Within harmonic transition-state theory on optB88-vdW//rev-vdW-DF2, the reaction Ti(N(CH3)2)4* → Ti(N(CH3)2)3* + N(CH3)2* on Si-terminated C54-TiSi2(111) precovered with 5.5 I per nm² (1.82 nm² cell) (remark: the same calculation in rev-vdW-DF2 missed its lab check on clean surfaces' barriers; the barrier may be too high, as the path starts above the reactants' lowest state; the layer rearranges into a higher form than its reference, and a lower one may exist; may be too fast, as any rise to the separated fragments isn't counted) is found to have a log10 of the forward rate constant in s⁻¹ (200 °C) of 5.6, a log10 of the forward rate constant in s⁻¹ (300 °C) of 6.4 and a log10 of the forward rate constant in s⁻¹ (400 °C) of 6.9.
the reaction Zr(CH3O)(MeCp)2* → Zr(MeCp)2* + CH3O* on Al-terminated D023-ZrAl3(110) was studied in harmonic transition-state theory on r2SCAN+rVV10//rev-vdW-DF2 (remark: the same calculation in rev-vdW-DF2 missed its lab check on barriers; the barrier may be far too high, as the path may not begin at the reactant's lowest pose), where its log10 of the forward rate constant in s⁻¹ (200 °C) equals 0.3, its log10 of the forward rate constant in s⁻¹ (300 °C) equals 2.7, its log10 of the forward rate constant in s⁻¹ (400 °C) equals 4.3 and its log10 of the backward rate constant in s⁻¹ (300 °C, per site at unit coverages) equals 1.9.
the reaction RuCl4* → RuCl3* + Cl* on Al-terminated RuAl(100) precovered with 14.9 Al per nm² (1.07 nm² cell) was studied in harmonic transition-state theory on optB88-vdW//rev-vdW-DF2 (remark: the same calculation in rev-vdW-DF2 missed its lab check on clean surfaces' barriers; an adsorbed state may be short-lived; the saddle has no imaginary mode on a rigid slab; the layer is metastable; the saddle is mainly another motion than the bond's breaking; may be too fast, as any rise to the separated fragments isn't counted), where its log10 of the forward rate constant in s⁻¹ (200 °C) equals 11.8, its log10 of the forward rate constant in s⁻¹ (300 °C) equals 11.9 and its log10 of the forward rate constant in s⁻¹ (400 °C) equals 12.0.
the decomposition of surface-bound MoOCl4 to surface-bound MoCl4 and O on Mo(321) with 5.4 coadsorbed Al atoms per nm² (1.11 nm² cell) was studied in harmonic transition-state theory on rev-vdW-DF2 (remark: this method missed its lab check on clean surfaces' barriers; an adsorbed state may be short-lived; it may split as it lands; may be too fast, as any rise to the separated fragments isn't counted), where its log10 of the forward rate constant in s⁻¹ (200 °C) equals 7.8, its log10 of the forward rate constant in s⁻¹ (300 °C) equals 8.6 and its log10 of the forward rate constant in s⁻¹ (400 °C) equals 9.2.
Within harmonic transition-state theory on r2SCAN+rVV10//rev-vdW-DF2, the reaction acac* → CH3C(CH)O* + CH3CO* on Al-terminated NiAl(100) (acac: acetylacetonate) (remark: the same calculation in rev-vdW-DF2 missed its lab check on barriers; the barrier may be too low, as DFT didn't follow the whole path) is found to have a log10 of the forward rate constant in s⁻¹ (200 °C) of 10.4, a log10 of the forward rate constant in s⁻¹ (300 °C) of 11.1, a log10 of the forward rate constant in s⁻¹ (400 °C) of 11.5 and a log10 of the backward rate constant in s⁻¹ (300 °C, per site at unit coverages) of 4.1.
the reaction CH3C(O)O* → CH2C(O)O* + H* on Ir(100) was studied in harmonic transition-state theory on r2SCAN+rVV10//rev-vdW-DF2 (remark: the same calculation in rev-vdW-DF2 missed its lab check on barriers), where its log10 of the forward rate constant in s⁻¹ (200 °C) equals 4.6, its log10 of the forward rate constant in s⁻¹ (300 °C) equals 5.8, its log10 of the forward rate constant in s⁻¹ (400 °C) equals 6.6 and its log10 of the backward rate constant in s⁻¹ (300 °C, per site at unit coverages) equals 3.6.
Within harmonic transition-state theory on rev-vdW-DF2, the reaction Rh(cod)(Cp)* → Rh(cyclo[CH2CH2CHCHCH2CHCHCH])(Cp)* + H* on Rh(211) precovered with 7.3 CO per nm² (1.78 nm² cell, cod: 1,5-cyclooctadiene) (remark: this method missed its lab check on clean surfaces' barriers; an adsorbate's ring lies on the surface, and has nearly left its metal; the barrier may be far too high, as the path may not begin at the reactant's lowest pose; may be too fast, as any rise to the separated fragments isn't counted) is found to have a log10 of the forward rate constant in s⁻¹ (200 °C) of 5.5, a log10 of the forward rate constant in s⁻¹ (300 °C) of 6.7 and a log10 of the forward rate constant in s⁻¹ (400 °C) of 7.6.
Within harmonic transition-state theory on rev-vdW-DF2, the reaction Cu(hfac)(vtms)* → Cu(CF3C(O)CC(CF3)O)(vtms)* + H* on Al-terminated θ-CuAl2(001) precovered with 5.5 C2H5 per nm² (1.83 nm² cell, hfac: hexafluoroacetylacetonate, vtms: vinyltrimethylsilane, SiC5H12) (remark: this method missed its lab check on clean surfaces' barriers; the surface itself rearranges; it may split as it lands; the layer rearranges into a higher form than its reference, and a lower one may exist; may be too fast, as any rise to the separated fragments isn't counted) is found to have a log10 of the forward rate constant in s⁻¹ (200 °C) of -20.9, a log10 of the forward rate constant in s⁻¹ (300 °C) of -15.4 and a log10 of the forward rate constant in s⁻¹ (400 °C) of -11.5.
CNH2* → CNH* + H* on the Mo/Si-terminated (110) surface of tetragonal MoSi2 was studied in harmonic transition-state theory on r2SCAN+rVV10//rev-vdW-DF2 (remark: the same calculation in rev-vdW-DF2 missed its lab check on barriers), where its log10 of the forward rate constant in s⁻¹ (200 °C) equals -0.3, its log10 of the forward rate constant in s⁻¹ (300 °C) equals 2.1, its log10 of the forward rate constant in s⁻¹ (400 °C) equals 3.8 and its log10 of the backward rate constant in s⁻¹ (300 °C, per site at unit coverages) equals 6.3.
Within harmonic transition-state theory on RPBE//rev-vdW-DF2, the reaction CH3CH2OH* → CH3CHOH* + H* on Ru(0001) precovered with 3.1 Me-amd per nm² (1.59 nm² cell, Me-amd: N,N'-dimethylacetamidinate) (remark: the reactant is unbound in this method, so this means little) is found to have a log10 of the forward rate constant in s⁻¹ (200 °C) of -4.1, a log10 of the forward rate constant in s⁻¹ (300 °C) of -1.3 and a log10 of the forward rate constant in s⁻¹ (400 °C) of 0.7.
Within harmonic transition-state theory on RPBE//rev-vdW-DF2, the reaction Al(CH3)I* → AlI* + CH3* on Al/Cu-terminated η2-CuAl(001) (axes b < c < a) is found to have a log10 of the forward rate constant in s⁻¹ (200 °C) of 5.6, a log10 of the forward rate constant in s⁻¹ (300 °C) of 6.7, a log10 of the forward rate constant in s⁻¹ (400 °C) of 7.5 and a log10 of the backward rate constant in s⁻¹ (300 °C, per site at unit coverages) of 7.0.
splitting of chemisorbed AlH(CH3)Cl into adsorbed AlH(CH3) and a chlorine adatom on Al-terminated Ni2Al3(10-11) was studied in harmonic transition-state theory on r2SCAN+rVV10//rev-vdW-DF2 (remark: the same calculation in rev-vdW-DF2 missed its lab check on barriers; an earlier saddle may be higher), where its log10 of the forward rate constant in s⁻¹ (200 °C) equals 11.0, its log10 of the forward rate constant in s⁻¹ (300 °C) equals 11.3, its log10 of the forward rate constant in s⁻¹ (400 °C) equals 11.5, its log10 of the backward rate constant in s⁻¹ (300 °C, per site at unit coverages) equals 9.5 and its log10 of the reaction probability per collision from the gas (300 °C) equals 0.0.